Calculated properties

r2SCAN+rVV10 run on B1-phase AlN with Zn occupying 12.5% and Mo occupying 4.17% of cation sites, fully relaxed, single Al₄₀Zn₆Mo₂N₄₈ SQS finished: effective number of nearest neighbors of Al = 5.9, d_mean(Al), bond length = 2.027 Å, effective number of nearest neighbors of Zn = 5.8, d_mean(Zn), bond length = 2.126 Å, effective number of nearest neighbors of Mo = 5.3, d_mean(Mo), bond length = 1.987 Å
r2SCAN+rVV10 run on Al,Ta co-doped antipolar orthorhombic Pbca ZrO₂ with 6.25% Al and 6.25% Ta on the cation sites, fully relaxed, single Zr₂₈Al₂Ta₂O₆₄ SQS finished: effective number of nearest neighbors of Al = 5.2, d_mean(Al), bond length = 1.965 Å, effective number of nearest neighbors of Zr = 6.8, d_mean(Zr), bond length = 2.145 Å, effective number of nearest neighbors of Ta = 6.7, d_mean(Ta), bond length = 2.046 Å
r2SCAN+rVV10 run on (Sr, Si)-codoped w-AlN with Sr on 12.5% and Si on 12.5% of cation sites, fully relaxed, single Al₃₆Sr₆Si₆N₄₈ SQS finished: effective number of nearest neighbors of Al = 3.8, d_mean(Al), bond length = 1.898 Å, effective number of nearest neighbors of Si = 3.9, d_mean(Si), bond length = 1.784 Å, effective number of nearest neighbors of Sr = 4.2, d_mean(Sr), bond length = 2.367 Å
r2SCAN+rVV10 run on aluminum- and fluorine-doped tetragonal HfO₂ (space group P42/nmc) with Al on 12.5% of the cation sites and F on 6.25% of the anion sites, fully relaxed, single Hf₂₈Al₄O₆₀F₄ SQS (remark: the tetragonal cell is distorted, and is tetragonal only on average) finished: effective number of nearest neighbors of Al = 4.8, d_mean(Al), bond length = 1.849 Å, effective number of nearest neighbors of Hf = 6.4, d_mean(Hf), bond length = 2.122 Å, effective number of nearest neighbors of O = 3.1, d_mean(O), bond length = 2.080 Å
r2SCAN+rVV10 run on B1-phase AlN with Ca occupying 16.7% and Ta occupying 8.33% of cation sites, fully relaxed, single Al₃₆Ca₈Ta₄N₄₈ SQS finished: effective number of nearest neighbors of Al = 5.2, d_mean(Al), bond length = 2.033 Å, effective number of nearest neighbors of Ta = 5.7, d_mean(Ta), bond length = 2.080 Å, effective number of nearest neighbors of Ca = 5.8, d_mean(Ca), bond length = 2.300 Å
r2SCAN+rVV10 run on zinc blende Al₀.₇₅Sc₀.₂₅N doped with 8.33% In on the cation sites, fully relaxed, single Al₃₂Sc₁₂In₄N₄₈ SQS finished: effective number of nearest neighbors of Al = 4.0, d_mean(Al), bond length = 1.911 Å, effective number of nearest neighbors of Sc = 4.0, d_mean(Sc), bond length = 2.069 Å, effective number of nearest neighbors of In = 4.0, d_mean(In), bond length = 2.128 Å
r2SCAN+rVV10 run on Al₀.₈₃Sc₀.₁₇N in the NaCl (B1) structure containing 16.7% lutetium on the metal sites, fully relaxed, single Al₃₂Sc₈Lu₈N₄₈ SQS finished: effective number of nearest neighbors of Al = 5.7, d_mean(Al), bond length = 2.071 Å, effective number of nearest neighbors of Sc = 5.9, d_mean(Sc), bond length = 2.182 Å, effective number of nearest neighbors of Lu = 5.9, d_mean(Lu), bond length = 2.237 Å
r2SCAN+rVV10 run on Ga-substituted wurtzite Al₀.₆₇Sc₀.₃₃N (16.7% cation-site substitution), (0001) epitaxial film, +2% biaxial strain, alloy modeled by one Al₂₄Sc₁₆Ga₈N₄₈ SQS finished: effective number of nearest neighbors of Al = 4.0, d_mean(Al), bond length = 1.918 Å, effective number of nearest neighbors of Sc = 4.0, d_mean(Sc), bond length = 2.096 Å, effective number of nearest neighbors of Ga = 4.0, d_mean(Ga), bond length = 1.978 Å